With r²SCAN, we obtain for Hf8CN4 (R-3m) a shear modulus of 104 GPa and a Young's modulus (Y) of 267 GPa.
With r²SCAN, we obtain for hexagonal Al3Ti4Zr6Sb3 (No. 189) a shear modulus of 67 GPa and a Young's modulus (Y) of 169 GPa.
Calculations on Zr6ZnTl (P4/mmm) with r²SCAN yield a shear modulus of 50 GPa and a Young's modulus (Y) of 128 GPa.
With r2SCAN+rVV10, we obtain for triclinic Cs2GeO2Se (No. 2) a shear modulus of 9 GPa and a Young's modulus (Y) of 23 GPa.
With r²SCAN, we obtain for monoclinic Ga6Sr5O14 (No. 14) a shear modulus of 37 GPa and a Young's modulus (Y) of 100 GPa.
Calculations on tetragonal Al5Ni2Zr (No. 139) with r²SCAN yield a shear modulus of 95 GPa and a Young's modulus (Y) of 230 GPa.
Calculations on orthorhombic LaSr2Si4 (No. 71) with r²SCAN yield a shear modulus of 42 GPa and a Young's modulus (Y) of 101 GPa.
Calculations on tetragonal SnNi6Si (No. 123) with r²SCAN yield a shear modulus of 95 GPa and a Young's modulus (Y) of 246 GPa.
With r²SCAN, we obtain for hexagonal Nb3AsTe3 (No. 176) a shear modulus of 48 GPa and a Young's modulus (Y) of 117 GPa.
Calculations on zircon-type CrSmO4 with r²SCAN yield a shear modulus of 46 GPa and a Young's modulus (Y) of 123 GPa.
With r²SCAN, we obtain for trigonal ZnRaO2 (No. 152) a shear modulus of 37 GPa and a Young's modulus (Y) of 98 GPa.
With r²SCAN, we obtain for tetragonal Ga4V2Sc (No. 139) a shear modulus of 84 GPa and a Young's modulus (Y) of 200 GPa.
In the lab, ZnO (P63mc) shows a shear modulus of 44 GPa (wurtzite, ceramic) and a Young's modulus of 123.5 GPa (ceramic, pore-free). Calculations on ZnO with r²SCAN yield a shear modulus of 42 GPa and a Young's modulus (Y) of 115 GPa.
Calculations on MnFeGa (P63/mmc) with r²SCAN yield a shear modulus of 80 GPa and a Young's modulus (Y) of 203 GPa.
With r²SCAN, we obtain for AuIn2 (Fm-3m) a shear modulus of 23 GPa and a Young's modulus (Y) of 61 GPa.
With r²SCAN, we obtain for TaNi2 (I4/mmm) a shear modulus of 86 GPa and a Young's modulus (Y) of 231 GPa.